Simulation summary

Te4BiAs3Cl4 in Cm | r²SCAN+D3(BJ) | average electron effective mass: 0.24 m_e
CrAuSe4 in P2/m, Nb substituting for Cr, 1 in 4 | HSE06 (remark: doubtful: the moment doesn't fit the electron count, so bands are partly filled on this k-mesh) | calculated energy gap between occupied and unoccupied states: 0.000 eV | total magnetic moment per cell: 2.5 Bohr magnetons | highest spin magnetic moment among all atomic sites: 3.127 Bohr magnetons
SnSi<sub>2</sub>Ge<sub>3</sub>(100) surface in C2/m, 17.2 Å film, hydrogen-capped | HSE06 | calculated direct gap E<sub>g</sub>,dir: 1.112 eV
ordered SnS<sub>0.5</sub>Te<sub>0.5</sub>(010) surface in Pmc2<sub>1</sub>, 9.2 Å film | HSE06 | CBM depth below vacuum: 4.0 eV
HfPtGe(10-10) surface in P-62m, 11.6 Å film | HISS | calculated band-gap energy: 0.0 eV
Ti6IrPd in Pm-3 | LDA | N(E) within ~0.4 eV of E<sub>F</sub>: 1.400 states/eV per atom
SrSiO<sub>3</sub>(010) surface in Pna2<sub>1</sub>, 11.3 Å film | HSE12s | calculated band-gap energy: 5.6 eV
Zr2AgSe4 in I41/amd, W substituting for Zr, 1 in 8 | GGA-PBEsol | substitution energy E<sub>sub</sub>: 3.2 eV